Simulation summary

[r2SCAN+rVV10 + transition-state theory with a kT/h prefactor] oxygen vacancy near the a-Al2O3/a-InGa3Zn2O8 interface, 1.2 Å into the amorphous Al2O3 from interface 1, total charge 0, reaction: the O vacancy + H2 → 2 H on its cations (remark: one path at one site in one model; not checked against measurements): log10 of the zero-point-energy-corrected forward reaction frequency in Hz (s⁻¹) at 125 °C = 6.2, log10 of the zero-point-energy-corrected forward reaction frequency in Hz (s⁻¹) at 400 °C = 9.2
[RPBE + transition-state theory with a kT/h prefactor] a regular Hf-O bond near the interface of amorphous HfO2 on monolayer WS2, 2.2 Å into the amorphous HfO2 from interface 1, total charge 0, reaction: Hf-O + H2 → Hf-H + H-O (remark: one path at one site in one model; not checked against measurements): log10 of the zero-point-energy-corrected forward reaction frequency in Hz (s⁻¹) at 125 °C = 7.1, log10 of the zero-point-energy-corrected forward reaction frequency in Hz (s⁻¹) at 400 °C = 9.7